Computed values

1. Cu1 Ga5 Te8 (C2), Se_Te (site 1 of 4), 1 in 24: PBE0 computed largest energy gap near the Fermi level 1.429 eV, computed ε(lowest unoccupied) − ε(highest occupied) 1.429 eV
2. Mn1 Ni3 Se4 (P-43m), As_Se, 1 in 16: r²SCAN a 5.324 Å, average bond length at the dopant site (4 nearest neighbors) 2.290 Å, ΔV/V (per-atom volumes) 0.117 %
3. Sr3Pt8Zn (Cm), neutral Pt vacancy (site 2 of 4), 36-atom cell: GGA-PBEsol D(E) averaged from about 0.4 eV below to about 0.4 eV above E_F 0.493 states/eV per atom
4. Ca1 Co2 In9 (P6/mmm): r²SCAN+rVV10 D(E) averaged from about 0.4 eV below to about 0.4 eV above E_F 0.302 states/eV per atom
5. Mn2 Pd9 Y1 (P4/mmm), Li_Pd (site 2 of 4), 1 in 18: r²SCAN (remark: not the ground state) substitution energy -0.40 eV
6. C1 Sb2 Sc2 Y2 (I4/mmm): GGA-PBEsol D(E) averaged from about 0.4 eV below to about 0.4 eV above E_F 0.701 states/eV per atom
7. Au3 Ba4 (C2/m): HSE K_0 19 GPa
8. Ag1 Al1 Se4 Sn1 (Imma), Si_Al, 1 in 4: HSE computed largest energy gap near the Fermi level 0.423 eV, computed ε(lowest unoccupied) − ε(highest occupied) 0.000 eV; vs experiment: undoped Ag1 Al1 Se4 Sn1 (tetragonal): band gap 1.85 eV